Q: What does EAM (force field) give for the Ti2Ag(101) surface (I4/mmm) (11.4 Å slab)?
A: The surface energy σ is 1.36 J/m^2.

Q: What does DFT-PBE give for Ni3PtGe2Si2 (Pm)?
A: The atomic volume is 13.8 Å^3/atom.

Q: What does HSE03 give for the ScInAlN3(11-20) surface (P3m1) (9.4 Å slab)?
A: The calculated band gap Eg is 1.08 eV.

Q: What does HSE06@PBE give for the zinc telluride(110) surface (10.9 Å slab)?
A: The conduction band minimum below the vacuum level is 3.29 eV.
Experimentally, ZnTe (F-43m) has an electron affinity of 3.5 eV (approximate value).

Q: What does DFT-r2SCAN give for InGaAl2P4 (Pm)?
A: The atomic volume is 21.6 Å^3/atom.

Q: What does DFT-PBE give for Hf3Zr4ON6 (P1) (dopants far apart) (remark: doubtful)?
A: The pair binding energy (negative = bound) is 0.292 eV.

Q: What does revPBE give for the (110) surface of Cu (Fm-3m) (6.3 Å film) (remark: doubtful)?
A: The density of states N(E) averaged over approximately EF ± 0.2 eV is 0.345 states/eV per atom.

Task: estimate the PET-MAD-S 1.6+D3(BJ) (machine-learned potential) result for Mo4S5Te3 (Pm).
Answer: Voigt–Reuss–Hill shear modulus 30.05 GPa, Hill Young's modulus EH 73.73 GPa, highest Gamma-point phonon wavenumber of the calculated cell 412.6 cm^-1 and ν_VRH 0.227

Task: estimate the DFT-PBEsol result for the sodium cobalt oxide(010) surface (Pmmn) (4.3 Å slab).
Answer: surface energy σ 0.32 J/m^2

Task: estimate the DFT-PBEsol result for Pb2TeSe (P4/mmm).
Answer: atomic volume 31.0 Å^3/atom

Task: estimate the optB88-vdW result for Pb_Zr (next to 6 N) in Zr3CN2 (P-3m1) (site fraction 1/12) (remark: doubtful: it includes the strain energy of another functional's geometry).
Answer: ΔE_sub 6.81 eV

Task: estimate the r2SCAN+SOC result for N_i× in Mo3Ag (P2/m) (simulation box of 24 atoms).
Answer: density of states N(E) averaged over approximately EF ± 0.4 eV 0.635 states/eV per atom

Q: What does DFT-PBEsol give for Ti3Co3Si2Ge (P-6)?
A: The magnetic moment is 0.00 μB/atom.

Q: What does DFT-PBEsol give for the HfZrCO(11-20) surface (R3m) (4.9 Å slab)?
A: The mean distance to the closest neighbouring atom is 2.203 Å, the slab thickness between the outermost nuclei is 3.265 Å and the minimum distance between any two atoms is 2.166 Å.

Q: What does revPBE give for the HfTiGe2(010) surface (P2_1/m) (11.4 Å slab)?
A: The DOS at the Fermi level is 0.518 states/eV per atom.

Q: What does PET-MAD-S 1.6+D3(BJ) (machine-learned potential) give for a sheet of 4H-SnS2 (P63mc) (1 layer)?
A: The energy of cleavage is 0.29 J/m^2.